Computed values

HSE gives the La-H pair (La_Zr–H_i) in monoclinic ZrO2 (P2_1/c) (charge -1, spin 1/2, about C1 symmetry, nucleus: Zr with 7 O at 2.04 to 2.26 Å, 3.34 Å from the atom with the most spin) (remark: hardly checked against measurements for such a metal; this charge is never the stable one; the orbital term is left out, and may be large; the isotropic part lacks core polarization) an axial hyperfine parameter b of ⁹¹Zr (defined by A∥ = a + 2b) of -1.61 MHz.